Calculated properties

r2SCAN-D4/SMD//B3LYP-D4 predicts that the wet-etch step in which aqueous F⁻ breaks the Si-O bond of the SiO₂ cluster model SiF₃-OSi(OH)₃ (3 further explicit waters, etchant at 1 mol/L, an alternative to the lowest path found, associative path) (remark: this method missed its lab check; rough, as a constrained structure stands in for a saddle) has a Δ‡G at 25 °C (greatest increase from the reactants or any preceding local minimum) of 45.6 kJ/mol.
LC-ωPBE-D3(BJ)/SMD//B3LYP-D4 gives the aqueous cleavage of the Si-Si bond of SiH2(OH)-SiH2BH3⁻ (a cluster model of boron-doped silicon) by OH⁻ (3 further explicit waters, etchant at 1 mol/L, associative path) (remark: this method missed its lab check; continuum solvation is poor at so high a charge) a ΔGRC relative to isolated reactants (T = 25 °C) of 8.5 kJ/mol, a G_rel of the Si–O bond-forming, H-transfer transition state TS1 (25 °C, zero at separated reactants) of 55.7 kJ/mol, a relative free energy ΔG of the adduct IM1 at 25 °C (separated reactants taken as zero) of 41.3 kJ/mol, a G_rel of the second TS (Si–Si bond rupture, 25 °C, zero at the isolated reactants) of 107.3 kJ/mol, a G_rel of intermediate 2 after bond scission and attachment of a new group to the center (25 °C, reference: separated reactants) of 81.0 kJ/mol and a TS3 free energy referenced to the free reactants (H transfer, 25 °C) of 80.3 kJ/mol.
RPBE//rev-vdW-DF2 gives Si(CH₃)₂(CHCH₂)* → Si(CH₃)(CHCH₂)* + CH₃* on Al-terminated θ-CuAl₂(001) (remark: not checked against measurements) a ΔE of reaction with adsorbates at infinite separation of -0.12 eV.
PBEsol predicts that Cl randomly substituted for Rh in rhodium aluminide (RhAl) (space group Pm3̄m) (2.8 per 100 lattice sites, or 6% of the Rh sites) (remark: many defects may have changed form on relaxing) has a typical Cl–Cl NN distance of 4.88 Å, a typical distance d(Cl–Rh) to the closest Rh atom of 2.55 Å, a typical distance d(Cl–Al) to the closest Al atom of 2.39 Å, a typical Rh–Rh NN distance of 2.95 Å, a typical distance d(Rh–Al) to the closest Al atom of 2.53 Å and a typical Al–Al NN distance of 2.94 Å.
transition-state theory on HSE06-D3(BJ)//r2SCAN+rVV10 gives the reaction [C6H5S]* + MoCl5 → Cl* + [C6H5S]MoCl4 at a full inhibitor layer of benzenethiol (bound by PhSH + NH2* → C6H5S* + NH3; 3.4 per nm²) on amorphous Si₃N₄ surface with 4.3 NH₂ nm⁻² and 4.3 NH nm⁻² (1.16 nm² cell, gas at 10 Pa) (remark: not checked against measurements; its edge-sharing tetrahedra may be unusually reactive; one patch of a glass that a learned potential made; the slab has a lower form; with estimated vibrations) a log10 of the desorption rate constant of the gaseous product in s⁻¹ at 400 °C of 12.6.
r2SCAN-D4//ωB97X-D3(BJ) predicts that the gas-phase dissociative electron attachment e⁻ + Mo(MeCp)(CO)2(NO) → Mo(MeCp)(CO)2⁻ + NO (remark: not checked against measurements) has a thermodynamic threshold energy at 0 K of 2.16 eV.
harmonic transition-state theory on r2SCAN+rVV10//rev-vdW-DF2 gives the bimolecular surface reaction of N(CH₃)₂ and CH₃OH adsorbates to HN(CH₃)₂ and CH₃O adsorbates on the (321) face of molybdenum (remark: the same calculation in rev-vdW-DF2 missed its lab check on barriers) a log10 of the forward reaction rate per site in s⁻¹ at unit coverages and 200 °C of 6.6, a log10 of the forward reaction rate per site in s⁻¹ at unit coverages and 300 °C of 7.7, a log10 of the forward reaction rate per site in s⁻¹ at unit coverages and 400 °C of 8.4 and a log₁₀(k_−1/s⁻¹), reverse step, per site with θ = 1 for each reacting adsorbate, T = 300 °C of 3.2.
HSE06 gives P_S in free-standing monolayer 2H-WS₂ (remark: such values missed their lab check) an acceptor ionization energy (0/-1) of 0.66 eV, a (0/-1) acceptor level below the conduction band of 1.71 eV and a (0/-1) transition level referenced to vacuum of -5.46 eV.